Relaxed structures from a DFT study of these cases:
- HfCl4 adsorbed on a full inhibitor layer of (3-aminopropyl)triethoxysilane (bound by APTES → SiC9H22NO3* + H*; 1.7 per nm²) on amorphous Si3N4 with 4.3 NH2 and 4.3 NH per nm²
- the reaction N-H* + HfCl4 → N-HfCl3* + HCl at a full inhibitor layer of (3-aminopropyl)triethoxysilane (bound by APTES → SiC9H22NO3* + H*; 1.7 per nm²) on amorphous Si3N4 with 4.3 NH2 and 4.3 NH per nm²
- the reaction [C9H21NO3Si]H* + HfCl4 → [C9H21NO3Si]HfCl3* + HCl at a full inhibitor layer of (3-aminopropyl)triethoxysilane (bound by APTES → SiC9H22NO3* + H*; 1.7 per nm²) on amorphous Si3N4 with 4.3 NH2 and 4.3 NH per nm²
- HfCl4 adsorbed on a full inhibitor layer of (3-aminopropyl)triethoxysilane (bound by APTES → SiC9H22NO3* + H*; 1.7 per nm²), less one molecule per cell, on amorphous Si3N4 with 4.3 NH2 and 4.3 NH per nm²
- the reaction N-H* + HfCl4 → N-HfCl3* + HCl at a full inhibitor layer of (3-aminopropyl)triethoxysilane (bound by APTES → SiC9H22NO3* + H*; 1.7 per nm²), less one molecule per cell, on amorphous Si3N4 with 4.3 NH2 and 4.3 NH per nm²
- the reaction [C9H21NO3Si]H* + HfCl4 → [C9H21NO3Si]HfCl3* + HCl at a full inhibitor layer of (3-aminopropyl)triethoxysilane (bound by APTES → SiC9H22NO3* + H*; 1.7 per nm²), less one molecule per cell, on amorphous Si3N4 with 4.3 NH2 and 4.3 NH per nm²

They can include metastable forms and reference structures, such as a clean host or a free molecule. Learned potentials proposed many of the starting structures, and made any amorphous part.

A slab (C18Cl4H74HfN48O6Si33), relaxed in r2SCAN+rVV10 with the first 39 atoms held:
184
Lattice="10.7284 0 0 0.5929 10.8538 0 0 0 30" pbc="T T F"
H 2.188 4.547 6
H 5.754 2.33 6.18
H 10.494 4.261 6.169
H 3.997 7.335 6.398
H 6.981 8.052 6.418
H 3.483 2.948 6.589
H 6.258 10.457 6.727
H 5.228 4.859 6.786
Si 1.007 4.577 6.898
H 1.956 8.568 7.009
H 10.335 1.802 7.178
N 3.734 6.919 7.282
Si 5.192 1.868 7.478
N 3.711 2.662 7.536
N 8.811 6.255 7.483
H 2.967 10.382 7.474
N 5.474 0.144 7.553
H 8.732 0.884 7.606
H 11.187 8.916 7.608
N 0.959 6.191 7.706
Si 7.428 7.49 7.714
N 8.138 0.096 7.828
Si 4.791 5.75 7.882
Si 2.231 7.385 7.867
N 10.335 8.554 8.019
N 1.193 3.546 8.275
Si 10.277 6.88 8.401
N 3.258 10.443 8.433
Si 10.619 2.415 8.501
N 6.178 6.616 8.522
Si 6.697 0.455 8.707
N 6.376 2.136 8.839
Si 2.889 3.427 8.774
Si 9.291 9.658 8.783
Si 8.696 4.95 8.914
N 7.897 8.588 8.904
N 9.094 3.269 8.985
N 3.942 4.813 9.137
N 2.371 7.853 9.543
Si 2.237 0.781 9.617
N 0.521 1.168 9.558
Si 3.477 9.245 9.62
Si 7.541 3.027 9.823
N 9.813 5.943 9.78
N 7.277 4.747 9.901
N 3.088 2.223 9.981
N 4.949 8.575 10.024
Si 6.608 8.906 10.03
Si 6.407 6.194 10.203
N 7.007 10.527 10.336
N 9.515 10.692 10.29
Si 10.43 0.341 10.849
N 3.338 10.514 10.813
Si 3.955 5.003 10.852
Si 1.983 7.014 11.122
N 7.033 7.575 11.09
N 2.332 5.28 11.301
N 5.033 6.214 11.27
N 0.85 9.664 11.295
N 8.089 2.627 11.42
Si 10.141 5.726 11.408
H 1.847 9.651 11.449
Si 8.32 10.436 11.499
Si 3.64 2.333 11.633
N 4.635 3.67 11.614
Si 4.65 7.866 11.638
N 0.396 7.049 11.752
N 10.596 4.139 11.882
H 7.323 2.556 12.084
N 2.989 7.917 12.197
N 10.471 1.3 12.315
Si 10.704 8.636 12.331
N 9.012 8.924 12.26
Si 4.145 10.544 12.343
N 4.5 1.088 12.397
Si 9.561 2.789 12.375
H 5.245 3.785 12.423
Si 1.515 4.186 12.447
H 8.034 5.308 12.429
N 2.183 2.568 12.543
N 8.748 6.038 12.514
Si 7.928 7.65 12.507
N 5.119 9.16 12.664
N 7.22 0.345 12.936
Si 1.248 1.248 13.24
H 5.819 9.182 13.394
N 2.754 10.622 13.383
Si 5.792 1.105 13.537
H 9.138 5.962 13.521
H 7.82 0.059 13.709
Si 2.443 8.882 13.668
N 6.146 2.76 13.904
N 0.745 8.757 13.859
N 9.174 3.043 14.033
N 7.104 7.723 14.009
N 1.549 4.722 14.074
H 6.326 7.086 14.146
H 7.113 2.886 14.206
H 9.034 4.033 14.264
H 2.443 5.03 14.437
H 0.822 5.346 14.425
H 5.563 3.179 14.62
H 11.139 8.094 14.56
H 7.749 7.589 14.79
N 5.294 0.174 14.879
N 0.896 1.786 14.908
H 1.268 2.752 14.958
N 3.212 8.302 15.076
H 4.215 8.44 15.105
Cl 9.712 6.235 15.32
H 6.53 10.348 15.264
H 4.211 4.262 15.406
H 3.931 1.629 15.512
H 1.451 1.236 15.562
C 4.345 0.674 15.868
Hf 9.57 2.196 15.876
Cl 9.458 10.822 15.941
H 4.08 10.846 15.959
C 4.363 4.641 16.424
H 5.039 5.498 16.373
H 2.552 5.812 16.417
C 2.595 8.551 16.392
H 1.764 7.851 16.535
H 2.154 9.56 16.459
Cl 7.786 3.404 16.871
H 4.847 3.873 17.029
H 2.339 4.166 16.998
C 3.024 5.022 17.013
H 5.784 1.626 17.121
C 4.99 0.88 17.226
H 4.231 7.507 17.295
C 3.616 8.387 17.51
H 4.294 9.248 17.497
H 6.086 10.8 17.509
H 9.728 8.179 17.573
Cl 0.241 2.623 17.761
H 3.378 2.119 17.999
C 4.003 1.276 18.322
O 3.203 5.449 18.353
H 9.542 5.84 18.423
O 0.772 6.362 18.381
H 3.313 0.449 18.529
C 9.707 7.976 18.645
H 6.829 5.455 18.891
C 10.195 6.567 18.912
C 2.974 8.223 18.895
H 7.503 1.553 19.036
H 8.68 8.092 19.002
H 7.93 10.649 18.978
Si 2.222 6.525 19.103
H 2.24 9.017 19.077
H 10.328 8.716 19.155
C 7.333 0.661 19.65
O 5.472 3.27 19.56
H 3.742 8.334 19.668
H 5.396 5.895 19.835
Si 4.875 1.794 19.881
C 6.393 5.454 19.892
H 10.195 6.356 19.988
H 1.545 0.882 20.145
H 9.4 0.465 20.187
O 6.058 0.738 20.293
C 6.306 4.042 20.424
H 7.303 3.586 20.466
H 2.492 4.13 20.531
H 7.018 6.066 20.546
C 8.428 0.519 20.682
O 2.198 6.182 20.691
O 3.854 1.882 21.149
C 1.661 0.857 21.231
H 0.914 4.628 21.169
C 1.989 4.848 21.185
H 4.149 10.674 21.228
H 8.878 10.468 21.274
H 8.435 1.376 21.358
H 5.89 4.035 21.438
H 1.101 0.003 21.619
C 3.121 0.748 21.619
H 1.222 1.77 21.635
C 2.537 4.753 22.587
H 3.606 4.971 22.589
H 3.229 0.719 22.706
H 2.398 3.743 22.976
H 2.036 5.462 23.248

A slab (C18Cl3H73HfN48O6Si33), relaxed in r2SCAN+rVV10 with the first 39 atoms held:
182
Lattice="10.7284 0 0 0.5929 10.8538 0 0 0 30" pbc="T T F"
H 2.188 4.547 6
H 5.754 2.33 6.18
H 10.494 4.261 6.169
H 3.997 7.335 6.398
H 6.981 8.052 6.418
H 3.483 2.948 6.589
H 6.258 10.457 6.727
H 5.228 4.859 6.786
Si 1.007 4.577 6.898
H 1.956 8.568 7.009
H 10.335 1.802 7.178
N 3.734 6.919 7.282
Si 5.192 1.868 7.478
N 3.711 2.662 7.536
N 8.811 6.255 7.483
H 2.967 10.382 7.474
N 5.474 0.144 7.553
H 8.732 0.884 7.606
H 11.187 8.916 7.608
N 0.959 6.191 7.706
Si 7.428 7.49 7.714
N 8.138 0.096 7.828
Si 4.791 5.75 7.882
Si 2.231 7.385 7.867
N 10.335 8.554 8.019
N 1.193 3.546 8.275
Si 10.277 6.88 8.401
N 3.258 10.443 8.433
Si 10.619 2.415 8.501
N 6.178 6.616 8.522
Si 6.697 0.455 8.707
N 6.376 2.136 8.839
Si 2.889 3.427 8.774
Si 9.291 9.658 8.783
Si 8.696 4.95 8.914
N 7.897 8.588 8.904
N 9.094 3.269 8.985
N 3.942 4.813 9.137
N 2.371 7.853 9.543
Si 2.235 0.78 9.614
N 0.52 1.164 9.557
Si 3.474 9.243 9.618
Si 7.537 3.031 9.813
N 9.809 5.949 9.778
N 7.269 4.743 9.885
N 3.079 2.225 9.988
N 4.948 8.586 10.016
Si 6.606 8.913 10.026
Si 6.421 6.197 10.215
N 7.008 10.532 10.339
N 9.516 10.684 10.289
Si 10.429 0.333 10.842
Si 3.962 4.999 10.847
N 3.331 10.515 10.813
Si 1.988 7.009 11.11
N 6.973 7.616 11.137
N 2.341 5.276 11.298
N 5.033 6.206 11.265
N 0.854 9.665 11.305
N 8.079 2.6 11.402
Si 10.069 5.744 11.438
H 1.853 9.64 11.429
Si 8.323 10.416 11.497
Si 3.639 2.338 11.634
N 4.643 3.664 11.608
Si 4.695 7.865 11.633
N 0.406 7.04 11.731
N 10.584 4.127 11.821
H 7.317 2.542 12.07
N 3.004 7.914 12.186
N 10.465 1.304 12.304
Si 9.558 2.797 12.324
Si 10.702 8.612 12.307
N 9.017 8.914 12.253
Si 4.135 10.545 12.34
N 4.493 1.088 12.401
H 5.261 3.79 12.406
Si 1.485 4.189 12.395
N 8.777 6.074 12.523
Si 7.973 7.588 12.517
N 2.182 2.587 12.559
N 5.078 9.157 12.708
H 8.163 5.307 12.771
N 7.207 0.322 12.94
Si 1.238 1.255 13.218
H 5.895 9.222 13.302
N 2.743 10.635 13.383
Si 5.788 1.098 13.532
Si 2.463 8.881 13.634
H 7.8 0.029 13.713
N 0.755 8.739 13.846
N 6.138 2.752 13.913
N 9.176 3.081 13.994
N 1.438 4.755 14.038
N 7.137 7.781 14.025
H 8.971 4.071 14.137
H 7.097 2.893 14.224
H 0.801 5.527 14.205
H 6.394 7.126 14.245
H 2.335 5.027 14.423
H 5.531 3.178 14.604
H 0.452 8.113 14.584
H 7.766 7.815 14.82
N 5.285 0.198 14.896
N 0.875 1.797 14.892
H 1.26 2.756 14.938
N 3.217 8.346 15.08
H 4.207 8.557 15.119
H 4.478 4.723 15.311
H 6.472 10.32 15.26
H 1.427 1.243 15.546
H 3.92 1.661 15.474
Hf 9.593 2.28 15.833
C 4.371 0.745 15.884
Cl 8.755 0.102 16.023
H 3.529 0.058 16.059
H 9.406 6.59 16.221
H 2.611 5.938 16.288
C 2.545 8.65 16.349
C 4.483 4.898 16.394
H 2.13 9.674 16.375
H 1.685 7.98 16.454
H 5.105 5.776 16.581
H 2.451 4.233 16.703
H 9.981 8.209 16.693
Cl 7.959 3.768 16.77
H 4.945 4.055 16.907
C 3.065 5.126 16.867
H 5.823 1.825 17.024
C 9.415 7.335 17.022
C 5.052 1.067 17.204
H 8.385 7.649 17.218
H 4.126 7.619 17.363
H 5.587 0.17 17.539
C 3.461 8.467 17.553
Cl 0.287 2.714 17.718
H 4.105 9.347 17.656
H 3.429 2.326 17.92
O 0.625 6.302 17.975
C 4.074 1.517 18.287
O 3.046 5.437 18.254
C 10.034 6.74 18.27
H 3.399 0.691 18.543
H 6.802 5.766 18.645
H 9.45 5.876 18.607
C 2.671 8.213 18.845
Si 1.969 6.483 18.9
H 7.502 1.797 18.962
H 1.885 8.969 18.967
H 10.036 7.479 19.081
H 7.375 0.045 19.16
O 5.498 3.601 19.431
C 6.37 5.816 19.647
H 5.366 6.236 19.569
C 7.361 0.998 19.701
H 3.327 8.321 19.715
Si 4.905 2.141 19.825
H 1.745 0.846 20.092
H 9.44 0.913 20.227
O 6.093 1.135 20.346
H 7.318 4.002 20.32
H 1.9 4.063 20.335
C 6.311 4.432 20.254
H 6.988 6.475 20.262
O 1.732 6.131 20.465
C 8.474 1.032 20.723
H 0.32 4.676 20.864
C 1.404 4.82 20.95
O 3.846 2.284 21.058
C 1.786 0.992 21.174
H 8.479 1.984 21.258
H 5.895 4.473 21.267
H 3.793 0.239 21.445
H 1.196 1.878 21.411
H 8.351 0.231 21.453
H 1.321 0.128 21.654
C 3.215 1.148 21.655
C 1.855 4.713 22.386
H 2.939 4.811 22.448
H 3.239 1.299 22.738
H 1.579 3.742 22.802
H 1.393 5.494 22.991

A slab (C18Cl3H73HfN48O6Si33), relaxed in r2SCAN+rVV10 with the first 39 atoms held:
182
Lattice="10.7284 0 0 0.5929 10.8538 0 0 0 30" pbc="T T F"
H 2.188 4.547 6
H 5.754 2.33 6.18
H 10.494 4.261 6.169
H 3.997 7.335 6.398
H 6.981 8.052 6.418
H 3.483 2.948 6.589
H 6.258 10.457 6.727
H 5.228 4.859 6.786
Si 1.007 4.577 6.898
H 1.956 8.568 7.009
H 10.335 1.802 7.178
N 3.734 6.919 7.282
Si 5.192 1.868 7.478
N 3.711 2.662 7.536
N 8.811 6.255 7.483
H 2.967 10.382 7.474
N 5.474 0.144 7.553
H 8.732 0.884 7.606
H 11.187 8.916 7.608
N 0.959 6.191 7.706
Si 7.428 7.49 7.714
N 8.138 0.096 7.828
Si 4.791 5.75 7.882
Si 2.231 7.385 7.867
N 10.335 8.554 8.019
N 1.193 3.546 8.275
Si 10.277 6.88 8.401
N 3.258 10.443 8.433
Si 10.619 2.415 8.501
N 6.178 6.616 8.522
Si 6.697 0.455 8.707
N 6.376 2.136 8.839
Si 2.889 3.427 8.774
Si 9.291 9.658 8.783
Si 8.696 4.95 8.914
N 7.897 8.588 8.904
N 9.094 3.269 8.985
N 3.942 4.813 9.137
N 2.371 7.853 9.543
N 0.503 1.161 9.547
Si 2.215 0.78 9.608
Si 3.459 9.248 9.626
Si 7.554 3.017 9.786
N 9.798 5.958 9.786
N 7.26 4.73 9.884
N 3.055 2.224 9.999
N 4.94 8.606 10.006
Si 6.593 8.916 9.999
Si 6.411 6.195 10.211
N 6.995 10.534 10.331
N 9.505 10.683 10.289
Si 10.42 0.342 10.85
N 3.299 10.524 10.814
Si 3.919 5.015 10.853
Si 2.005 7.029 11.13
N 6.92 7.635 11.137
N 5.013 6.207 11.225
N 8.097 2.541 11.349
N 2.317 5.282 11.322
N 0.828 9.658 11.28
Si 10.072 5.759 11.45
H 5.513 3.521 11.467
H 1.82 9.635 11.458
Si 8.309 10.382 11.483
Si 4.752 7.874 11.634
Si 3.554 2.337 11.673
N 4.547 3.696 11.718
N 0.416 7.052 11.738
N 10.573 4.145 11.843
H 7.471 2.025 11.954
N 3.042 7.937 12.199
N 8.959 8.892 12.219
N 10.465 1.307 12.301
Si 9.565 2.797 12.289
Si 10.658 8.623 12.289
Si 4.089 10.533 12.34
N 4.466 1.085 12.408
Si 1.471 4.202 12.463
N 8.767 6.077 12.511
Si 7.92 7.547 12.538
N 2.138 2.591 12.618
N 5.129 9.195 12.718
H 6.082 9.522 12.827
N 7.129 0.302 12.937
H 8.362 5.311 13.031
Si 1.199 1.233 13.339
H 5.605 3.601 13.421
N 2.736 10.59 13.411
Si 5.752 1.192 13.542
H 7.723 0.025 13.717
Si 2.402 8.852 13.659
N 0.682 8.793 13.826
N 6.135 2.879 13.91
H 7.151 3.12 13.887
N 9.019 3.096 13.923
N 7.086 7.529 14.015
N 1.45 4.805 14.077
H 1.285 5.798 14.197
H 6.213 7.998 14.193
H 9.489 3.884 14.359
H 9.164 2.306 14.547
H 7.206 6.75 14.645
H 11.088 8.165 14.555
H 2.243 4.547 14.654
N 0.748 1.577 14.952
H 3.904 7.563 14.961
N 3.05 8.098 15.029
N 5.467 0.844 15.181
H 0.707 2.55 15.23
H 6.526 9.661 15.32
H 4.807 10.022 15.453
H 1.263 1.061 15.653
H 8.776 9.023 15.735
C 5.806 10.37 15.746
Cl 5.686 5.13 15.829
Hf 5.61 2.701 16.09
H 10.312 7.049 16.147
C 2.558 8.244 16.392
H 1.549 8.667 16.359
H 1.822 6.243 16.643
H 10.247 9.515 16.604
C 9.337 8.919 16.669
H 8.693 6.871 16.811
C 9.621 7.447 16.909
H 3.531 6.431 16.961
H 3.152 8.971 16.967
Cl 3.502 2.743 17.131
C 2.556 6.904 17.119
H 6.705 8.272 17.296
C 5.942 10.292 17.261
H 4.969 8.352 17.426
Cl 7.463 2.442 17.495
H 8.741 9.319 17.491
H 6.901 10.735 17.547
H 4.561 0.033 17.738
H 1.755 0.236 17.838
C 5.889 8.844 17.756
O 10.131 7.153 18.195
H 0.287 1.075 18.377
H 6.898 5.863 18.481
C 2.279 7.014 18.619
C 1.198 0.573 18.714
O 0.582 9.365 18.91
H 2.332 6.019 19.073
H 3.072 7.596 19.104
Si 0.638 7.736 19.089
H 1.819 1.296 19.246
H 8.714 0.199 19.537
C 7.166 6.163 19.501
H 8.137 6.666 19.462
Si 6.028 8.626 19.594
C 1.457 10.255 19.605
H 6.22 0.519 19.68
H 2.377 9.74 19.901
H 8.013 4.271 20.048
O 6.164 7.057 20
O 7.337 9.417 20.184
O 4.664 9.212 20.277
H 6.281 4.415 20.394
C 7.233 4.95 20.398
C 7.372 10.824 20.447
C 8.215 0.433 20.48
H 0.952 10.598 20.516
H 8.262 1.511 20.647
O 0.406 7.277 20.634
H 9.361 8.354 20.861
H 9.35 10.786 21.285
H 6.287 0.164 21.407
H 7.459 5.245 21.424
C 10.006 7.67 21.421
H 9.422 6.77 21.635
H 2.709 7.923 21.644
C 4.458 9.193 21.697
H 4.239 7.061 21.867
H 3.909 10.107 21.946
C 3.686 7.964 22.125
H 5.425 9.237 22.212
H 11.057 9.211 22.503
C 10.476 8.309 22.708
H 3.531 7.982 23.207
H 11.106 7.62 23.273
H 9.62 8.585 23.328

A slab (C9Cl4H51HfN47O3Si32), relaxed in r2SCAN+rVV10 with the first 39 atoms held:
147
Lattice="10.7284 0 0 0.5929 10.8538 0 0 0 27.5" pbc="T T F"
H 2.188 4.547 6
H 5.754 2.33 6.18
H 10.494 4.261 6.169
H 3.997 7.335 6.398
H 6.981 8.052 6.417
H 3.483 2.948 6.589
H 6.258 10.457 6.727
H 5.228 4.859 6.786
Si 1.007 4.577 6.898
H 1.956 8.568 7.009
H 10.335 1.802 7.178
N 3.734 6.919 7.282
Si 5.192 1.868 7.478
N 3.711 2.662 7.536
N 8.811 6.255 7.483
H 2.967 10.382 7.474
N 5.474 0.144 7.553
H 8.732 0.884 7.605
H 11.187 8.916 7.608
N 0.959 6.191 7.706
Si 7.428 7.49 7.714
N 8.138 0.096 7.828
Si 4.791 5.75 7.882
Si 2.231 7.385 7.867
N 10.335 8.554 8.019
N 1.193 3.546 8.275
Si 10.277 6.88 8.401
N 3.258 10.443 8.433
Si 10.619 2.415 8.501
N 6.178 6.616 8.522
Si 6.697 0.455 8.707
N 6.376 2.136 8.839
Si 2.889 3.427 8.774
Si 9.291 9.658 8.783
Si 8.696 4.95 8.914
N 7.897 8.588 8.904
N 9.094 3.269 8.985
N 3.942 4.813 9.137
N 2.371 7.853 9.543
N 0.542 1.165 9.542
Si 2.256 0.795 9.607
Si 3.479 9.253 9.633
Si 7.494 3.027 9.849
N 9.791 5.972 9.782
N 7.278 4.744 9.894
N 3.075 2.253 9.988
N 4.969 8.625 10.004
Si 6.622 8.929 10.017
Si 6.429 6.2 10.225
N 7.071 10.533 10.339
N 9.573 10.63 10.261
Si 10.463 0.315 10.814
Si 3.94 5.042 10.833
N 3.368 10.559 10.829
Si 2.026 7.02 11.116
N 5.02 6.238 11.234
N 6.937 7.654 11.178
N 2.322 5.282 11.308
N 0.904 9.661 11.309
Si 10.053 5.744 11.434
N 7.764 2.46 11.48
H 1.9 9.672 11.464
Si 8.418 10.32 11.477
Si 3.646 2.4 11.615
N 4.635 3.737 11.623
Si 4.82 7.907 11.638
N 0.442 7.02 11.726
N 10.51 4.092 11.785
N 4.706 1.206 12.213
N 3.085 7.943 12.182
N 9.064 8.855 12.233
N 10.423 1.311 12.256
Si 9.403 2.772 12.281
Si 10.751 8.578 12.311
Si 4.308 10.665 12.292
Si 1.424 4.182 12.384
Si 6.41 1.725 12.548
H 5.074 3.95 12.517
N 8.726 6.03 12.473
N 2.187 2.603 12.564
Si 7.988 7.55 12.57
N 5.179 9.248 12.695
N 7.246 0.256 12.866
H 6.1 9.484 13.038
Si 1.218 1.292 13.176
H 8.581 5.344 13.208
N 2.881 10.717 13.406
Si 2.544 8.922 13.565
H 7.59 0.008 13.781
N 6.212 2.816 13.836
N 0.874 8.635 13.815
N 9.08 3.24 13.911
N 1.294 4.724 14.026
H 6.915 3.488 14.105
N 7.253 7.663 14.088
H 0.956 5.672 14.166
H 3.567 6.079 14.191
H 9.893 3.663 14.35
H 5.626 2.519 14.605
H 8.62 2.61 14.554
H 2.114 4.588 14.607
H 7.122 8.524 14.597
H 7.174 6.862 14.709
H 0.496 9.006 14.682
H 5.049 6.779 14.77
N 0.925 1.577 14.881
H 4.384 8.899 14.878
C 4.096 6.36 15.108
N 3.396 8.738 15.086
H 10.755 1.263 15.234
H 1.058 2.541 15.174
Cl 4.854 0.244 15.385
H 4.476 4.24 15.389
H 9.092 5.293 15.736
C 3.32 7.456 15.828
Hf 2.475 0.096 16.044
C 4.341 5.135 16.005
H 2.266 7.189 15.954
O 7.104 5.527 16.104
H 8.769 7.672 16.419
H 3.462 4.931 16.626
C 8.461 5.543 16.594
Cl 0.824 10.098 16.624
H 3.737 7.624 16.82
H 5.455 2.477 16.879
H 7.21 2.606 17.121
Si 5.817 5.315 17.127
Cl 2.705 2.229 17.159
C 8.866 6.884 17.167
H 8.58 4.75 17.341
H 9.912 6.847 17.48
C 6.232 2.696 17.616
H 8.254 7.148 18.028
O 6.076 4.035 18.098
O 5.71 6.624 18.078
Cl 3.78 9.91 18.065
H 6.225 0.703 18.398
C 6.121 1.726 18.764
H 3.152 6.922 18.974
H 5.142 1.816 19.235
H 3.645 5.231 19.243
C 5.246 6.671 19.434
H 6.895 1.917 19.509
C 3.794 6.265 19.563
H 5.385 7.702 19.761
H 5.88 6.022 20.045
H 3.482 6.338 20.607

A slab (C9Cl4H51HfN47O3Si32), relaxed in r2SCAN+rVV10 with the first 39 atoms held:
147
Lattice="10.7284 0 0 0.5929 10.8538 0 0 0 27.5" pbc="T T F"
H 2.188 4.547 6
H 5.754 2.33 6.18
H 10.494 4.261 6.169
H 3.997 7.335 6.398
H 6.981 8.052 6.417
H 3.483 2.948 6.589
H 6.258 10.457 6.727
H 5.228 4.859 6.786
Si 1.007 4.577 6.898
H 1.956 8.568 7.009
H 10.335 1.802 7.178
N 3.734 6.919 7.282
Si 5.192 1.868 7.478
N 3.711 2.662 7.536
N 8.811 6.255 7.483
H 2.967 10.382 7.474
N 5.474 0.144 7.553
H 8.732 0.884 7.605
H 11.187 8.916 7.608
N 0.959 6.191 7.706
Si 7.428 7.49 7.714
N 8.138 0.096 7.828
Si 4.791 5.75 7.882
Si 2.231 7.385 7.867
N 10.335 8.554 8.019
N 1.193 3.546 8.275
Si 10.277 6.88 8.401
N 3.258 10.443 8.433
Si 10.619 2.415 8.501
N 6.178 6.616 8.522
Si 6.697 0.455 8.707
N 6.376 2.136 8.839
Si 2.889 3.427 8.774
Si 9.291 9.658 8.783
Si 8.696 4.95 8.914
N 7.897 8.588 8.904
N 9.094 3.269 8.985
N 3.942 4.813 9.137
N 2.371 7.853 9.543
N 0.551 1.173 9.542
Si 2.268 0.793 9.611
Si 3.488 9.255 9.625
Si 7.495 3.024 9.848
N 9.808 5.961 9.788
N 7.28 4.742 9.901
N 3.079 2.259 9.998
N 4.967 8.605 10.009
Si 6.624 8.916 10.034
Si 6.427 6.2 10.223
N 7.067 10.528 10.331
N 9.574 10.647 10.267
Si 10.471 0.33 10.819
Si 3.939 5.054 10.829
N 3.416 10.555 10.806
Si 1.996 7.05 11.122
N 6.996 7.609 11.133
N 5.016 6.252 11.247
N 2.315 5.299 11.301
N 0.916 9.666 11.272
Si 10.052 5.763 11.45
N 7.771 2.451 11.473
H 1.904 9.691 11.478
Si 8.41 10.353 11.479
Si 3.664 2.402 11.623
N 4.644 3.749 11.617
Si 4.724 7.913 11.633
N 10.505 4.099 11.83
N 0.422 7.048 11.763
N 4.712 1.213 12.249
N 3.041 7.941 12.201
N 9.042 8.874 12.239
N 10.46 1.33 12.262
Si 9.402 2.754 12.296
Si 1.434 4.18 12.322
Si 10.736 8.642 12.31
Si 4.321 10.66 12.295
H 5.025 4.002 12.525
N 8.755 6.058 12.515
Si 7.976 7.564 12.532
Si 6.421 1.736 12.559
N 2.207 2.633 12.583
N 5.209 9.243 12.637
N 7.35 0.344 12.883
Si 1.257 1.273 13.199
H 8.508 5.332 13.176
N 2.881 10.723 13.33
H 5.864 9.16 13.41
Si 2.534 8.982 13.614
H 7.831 10.626 13.708
N 0.809 8.917 13.799
N 6.214 2.764 13.889
N 9.004 3.181 13.908
N 1.405 4.873 13.99
H 2.011 5.694 14.014
N 7.169 7.795 14.04
H 6.762 3.586 14.072
H 0.481 5.216 14.242
H 6.45 7.13 14.304
H 8.38 2.609 14.46
H 5.381 2.704 14.456
H 9.607 3.727 14.511
H 11.181 8.546 14.669
H 7.808 7.898 14.828
N 0.872 1.794 14.869
H 9.136 0.118 14.966
H 10.618 2.049 14.959
Cl 4.141 4.957 15.019
H 3.822 7.556 14.996
N 3.27 8.402 15.03
H 1.032 1.012 15.503
Hf 2.253 3.545 15.733
H 8.449 10.025 15.731
Cl 3.675 1.616 15.794
H 1.195 7.088 15.943
C 9.316 10.668 15.933
H 2.02 9.535 16.249
H 7.506 1.558 16.253
H 8.098 5.857 16.322
C 2.641 8.637 16.326
Cl 10.726 4.186 16.566
O 8.995 7.667 16.593
O 10.334 9.903 16.59
H 6.307 7.622 16.665
C 8.299 1.005 16.765
C 1.785 7.456 16.792
H 9.136 1.681 16.954
H 2.454 6.635 17.066
C 8.166 6.61 17.113
H 3.4 8.857 17.086
C 6.794 7.119 17.504
Si 9.981 8.599 17.519
H 7.902 0.673 17.726
H 6.161 6.283 17.81
Cl 2.849 3.988 17.98
H 8.662 6.135 17.965
C 0.853 7.779 17.969
H 6.87 7.828 18.328
H 0.59 6.85 18.49
H 1.384 8.388 18.711
O 9.105 8.985 18.844
H 10.14 10.668 19.484
C 9.604 9.808 19.902
H 7.148 0 20.156
H 10.315 9.23 20.503
C 8.444 10.269 20.751
H 7.912 9.412 21.166
H 8.206 0.036 21.576
